According to DFT-r2SCAN, the (100) face of strontium peroxide (SrO2) (space group Immm, no. 71) (thickness t = 18.9 Å) has a surface energy of 0.89 J m-2.
According to r²SCAN-L, a (110)-oriented HfZrMoZn surface (space group P4mm, no. 99) (thickness t = 4.8 Å) (remark: doubtful: it includes the strain energy of another functional's geometry) has a surface energy of 1.79 J m-2.
At the PET-MAD-S 1.6 (machine-learned potential) level, the (100) surface of Pd8Au (space group I4/mmm) (8.3 Å film) shows a surface energy of 1.78 J m-2.
According to DFT-PBEsol, a (010)-oriented Sn2GeSiO8 surface (space group Imm2, no. 44) (thickness t = 9.7 Å) has a surface energy of 1.02 J m-2.
At the DFT-r2SCAN level, a (10-10)-oriented TiPdAl surface (space group P63/mmc, no. 194) (thickness t = 11.5 Å) shows a surface energy of 2.06 J m-2.
According to rev-vdW-DF2, a (001)-oriented Sc5CN4 surface (space group I4/m, no. 87) (thickness t = 6.7 Å) (remark: doubtful: it includes the strain energy of another functional's geometry) has a surface energy of 1.52 J m-2.
At the HISS level, the (001) surface of IrBi2 (space group C2/m) (11.4 Å film) (remark: doubtful: it includes the strain energy of another functional's geometry) shows a surface energy of 0.51 J m-2.
At the DFT-HSE06 level, the (101) surface of KRh2P2 (space group I4/mmm) (7.4 Å film) (remark: doubtful: it includes the strain energy of another functional's geometry) shows a surface energy of 1.03 J m-2.
According to DFT (LDA), the (11-20) surface of SrAuP (space group P-6m2) (8.6 Å film) (remark: doubtful: it includes the strain energy of another functional's geometry) has a surface energy of 1.14 J m-2.
At the DFT-PBEsol level, a (100)-oriented W2Mo8Cr surface (space group C2/m, no. 12) (thickness t = 22.9 Å) shows a surface energy of 3.78 J m-2.
At the DFT-r2SCAN level, a (110)-oriented Hg2SeTe surface (space group I-42d, no. 122) (thickness t = 4.5 Å) shows a surface energy of 0.13 J m-2.
At the DFT-HSE06 level, a (010)-oriented Pd2B surface (space group Pnnm, no. 58) (thickness t = 12.7 Å) (remark: doubtful: it includes the strain energy of another functional's geometry) shows a surface energy of 1.62 J m-2.